First-principles data

W in Im-3m, neutral W vacancy / r²SCAN (remark: not checked against measurements) / formation energy: 3.56 eV [experiment: W (bcc, Im-3m): vacancy formation energy = 3.6 eV (quenching)]
CNTi₂ in I4₁/amd, #141, neutral N-site vacancy, Δμ_N = 0 relative to the pure element / PBEsol on rescaled r2SCAN geometries (remark: not checked against measurements) / formation energy: 2.81 eV
RhSi in Pnma, #62, neutral Rh-site vacancy, Δμ_Rh = 0 relative to the pure element / PBEsol on rescaled r2SCAN geometries (remark: not checked against measurements) / formation energy: 2.87 eV
TiAlN2 in I41/amd, neutral Al vacancy, reconstructed, with one Ti atom moved from its own site to a site of Al, removed Al referred to the pure element / RPBE on rescaled r2SCAN geometries (remark: not checked against measurements) / formation energy: 0.77 eV
NZr in Fm3̄m, #225, neutral Zr-site vacancy, Δμ_Zr = 0 relative to the pure element / PBEsol on rescaled r2SCAN geometries (remark: not checked against measurements) / formation energy: 3.32 eV
RhAl in Pm-3m, neutral Rh vacancy, removed Rh referred to the pure element / r²SCAN (remark: not checked against measurements) / formation energy: 1.96 eV
Si₂Zr in Cmcm, #63, neutral Si-site vacancy, energetically preferred site on the Si sublattice, atom removed to a reservoir of elemental silicon / RPBE on rescaled r2SCAN geometries (remark: not checked against measurements) / formation energy: 0.91 eV
TiAl3 in I4/mmm, neutral Ti vacancy, removed Ti referred to the pure element / PBEsol on rescaled r2SCAN geometries (remark: not checked against measurements) / formation energy: 2.59 eV
CW in P6̄m2, #187, neutral W-site vacancy, Δμ_W = 0 relative to the pure element / PBEsol on rescaled r2SCAN geometries (remark: not checked against measurements) / formation energy: 6.71 eV
NNb₂ in P3̄1m, #162, neutral Nb-site vacancy, Δμ_Nb = 0 relative to the pure element / r2SCAN+rVV10 on rescaled r2SCAN geometries (remark: not checked against measurements) / formation energy: 3.10 eV